Crystal & Symmetry & Functional & Result \\
\hline
LaYCu & I4mm & r²SCAN & single-crystal elastic constant C11 81.3 GPa; single-crystal elastic constant C12 27.9 GPa; single-crystal elastic constant C13 34.5 GPa; single-crystal elastic constant C33 62.8 GPa; single-crystal elastic constant C44 20.6 GPa; single-crystal elastic constant C66 26.6 GPa \\
Ni5IrCu2 & Immm & r²SCAN & single-crystal elastic constant C11 385 GPa; single-crystal elastic constant C12 94.7 GPa; single-crystal elastic constant C13 180 GPa; single-crystal elastic constant C22 362 GPa; single-crystal elastic constant C23 179 GPa; single-crystal elastic constant C33 292 GPa \\
intermetallic Zr$_{2}$Fe$_{3}$Al & P6$_{3}$/mmc, no. 194 & r²SCAN & single-crystal elastic constant C11 265 GPa; single-crystal elastic constant C12 74.1 GPa; single-crystal elastic constant C13 59.9 GPa; single-crystal elastic constant C33 247 GPa; single-crystal elastic constant C44 62.0 GPa \\
MnFe$_{3}$V$_{2}$(PO$_{4}$)$_{6}$ & P1, no. 1 & r2SCAN+U & single-crystal elastic constant C11 234 GPa; single-crystal elastic constant C12 123 GPa; single-crystal elastic constant C13 111 GPa; single-crystal elastic constant C22 219 GPa; single-crystal elastic constant C23 123 GPa; single-crystal elastic constant C33 235 GPa \\
intermetallic Fe$_{2}$RhAl$_{4}$ & P2/m, no. 10 & r²SCAN & single-crystal elastic constant C44 62.1 GPa; single-crystal elastic constant C55 92.0 GPa; single-crystal elastic constant C66 60.9 GPa; single-crystal elastic constant C15 -11.2 GPa; single-crystal elastic constant C25 18.5 GPa; single-crystal elastic constant C35 -3.1 GPa \\
intermetallic Ti$_{12}$AuGa$_{3}$ & Pmmm, no. 47 & r²SCAN & single-crystal elastic constant C44 70.8 GPa; single-crystal elastic constant C55 70.2 GPa; single-crystal elastic constant C66 70.3 GPa \\
barium silver selenide Ba$_{2}$Ag$_{2}$Se$_{3}$ & C2/m, no. 12 & r2SCAN+rVV10 & single-crystal elastic constant C11 76.4 GPa; single-crystal elastic constant C12 24.0 GPa; single-crystal elastic constant C13 32.0 GPa; single-crystal elastic constant C22 83.8 GPa; single-crystal elastic constant C23 36.5 GPa; single-crystal elastic constant C33 75.6 GPa \\
SrScZn4 & P6/mmm & r²SCAN & single-crystal elastic constant C11 143 GPa; single-crystal elastic constant C12 39.5 GPa; single-crystal elastic constant C13 16.7 GPa; single-crystal elastic constant C33 103 GPa; single-crystal elastic constant C44 21.2 GPa \\
Er2CuB4O10 & P21/c & r²SCAN & single-crystal elastic constant C11 356 GPa; single-crystal elastic constant C12 119 GPa; single-crystal elastic constant C13 121 GPa; single-crystal elastic constant C22 349 GPa; single-crystal elastic constant C23 132 GPa; single-crystal elastic constant C33 443 GPa \\
intermetallic SrPd$_{3}$ & R$\bar{3}$m, no. 166 & r²SCAN & single-crystal elastic constant C11 154 GPa; single-crystal elastic constant C12 83.4 GPa; single-crystal elastic constant C13 74.2 GPa; single-crystal elastic constant C33 164 GPa; single-crystal elastic constant C44 35.7 GPa; single-crystal elastic constant C14 6.3 GPa \\
strontium tin molybdenum oxide Sr$_{2}$SnMoO$_{6}$ & P2$_{1}$/c, no. 14 & r²SCAN & single-crystal elastic constant C44 64.0 GPa; single-crystal elastic constant C55 66.2 GPa; single-crystal elastic constant C66 80.9 GPa; single-crystal elastic constant C15 -10.4 GPa; single-crystal elastic constant C25 -3.3 GPa; single-crystal elastic constant C35 4.1 GPa \\
intermetallic Ca$_{2}$AgGa$_{2}$ & C2/m, no. 12 & r²SCAN & single-crystal elastic constant C44 28.0 GPa; single-crystal elastic constant C55 20.7 GPa; single-crystal elastic constant C66 28.6 GPa; single-crystal elastic constant C15 0.5 GPa; single-crystal elastic constant C25 4.5 GPa; single-crystal elastic constant C35 0.1 GPa \\
sodium zirconium selenide Na$_{2}$ZrSe$_{3}$ & C2/m, no. 12 & r²SCAN & single-crystal elastic constant C46 5.6 GPa \\
intermetallic MnNiSn & F$\bar{4}$3m, no. 216 & r²SCAN & single-crystal elastic constant C11 162 GPa; single-crystal elastic constant C12 71.5 GPa; single-crystal elastic constant C44 43.6 GPa \\
Lu3Y13O24 & C2 & r²SCAN & single-crystal elastic constant C44 77.0 GPa; single-crystal elastic constant C55 56.6 GPa; single-crystal elastic constant C66 75.3 GPa; single-crystal elastic constant C15 0.2 GPa; single-crystal elastic constant C25 0.0 GPa; single-crystal elastic constant C35 0.3 GPa \\
Ta2VPt & Ama2 & r²SCAN & single-crystal elastic constant C11 448 GPa; single-crystal elastic constant C12 121 GPa; single-crystal elastic constant C13 123 GPa; single-crystal elastic constant C22 364 GPa; single-crystal elastic constant C23 187 GPa; single-crystal elastic constant C33 374 GPa \\
strontium cobalt titanium oxide Sr$_{3}$Co$_{2}$TiO$_{9}$ & C2, no. 5 & r2SCAN+U & single-crystal elastic constant C11 270 GPa; single-crystal elastic constant C12 82.8 GPa; single-crystal elastic constant C13 74.8 GPa; single-crystal elastic constant C22 227 GPa; single-crystal elastic constant C23 63.1 GPa; single-crystal elastic constant C33 280 GPa \\
lithium silver indium sulfide LiAgIn$_{2}$S$_{4}$ & I$\bar{4}$, no. 82 & r²SCAN & single-crystal elastic constant C11 59.2 GPa; single-crystal elastic constant C12 39.9 GPa; single-crystal elastic constant C13 42.6 GPa; single-crystal elastic constant C33 62.1 GPa; single-crystal elastic constant C44 24.6 GPa; single-crystal elastic constant C66 22.8 GPa \\
strontium aluminum sulfide SrAl$_{4}$S$_{7}$ & Pmn2$_{1}$, no. 31 & r²SCAN & single-crystal elastic constant C11 47.9 GPa; single-crystal elastic constant C12 13.9 GPa; single-crystal elastic constant C13 6.4 GPa; single-crystal elastic constant C22 62.1 GPa; single-crystal elastic constant C23 1.3 GPa; single-crystal elastic constant C33 38.5 GPa \\
zirconium aluminum nitride Zr$_{3}$Al$_{3}$N & Fd$\bar{3}$m, no. 227 & r²SCAN & single-crystal elastic constant C11 274 GPa; single-crystal elastic constant C12 78.7 GPa; single-crystal elastic constant C44 92.0 GPa \\
intermetallic Ti$_{3}$Rh$_{2}$Cu & Cmmm, no. 65 & r²SCAN & single-crystal elastic constant C44 69.3 GPa; single-crystal elastic constant C55 73.6 GPa; single-crystal elastic constant C66 21.8 GPa \\
intermetallic Ca$_{2}$Ni$_{9}$Ga & Cmmm, no. 65 & r²SCAN & single-crystal elastic constant C44 59.2 GPa; single-crystal elastic constant C55 79.1 GPa; single-crystal elastic constant C66 58.8 GPa \\
YAgS2 & Pnma & r²SCAN & single-crystal elastic constant C44 19.1 GPa; single-crystal elastic constant C55 32.2 GPa; single-crystal elastic constant C66 25.4 GPa \\
PdPtCu & I4mm & r²SCAN & single-crystal elastic constant C11 323 GPa; single-crystal elastic constant C12 131 GPa; single-crystal elastic constant C13 179 GPa; single-crystal elastic constant C33 228 GPa; single-crystal elastic constant C44 87.2 GPa; single-crystal elastic constant C66 31.9 GPa \\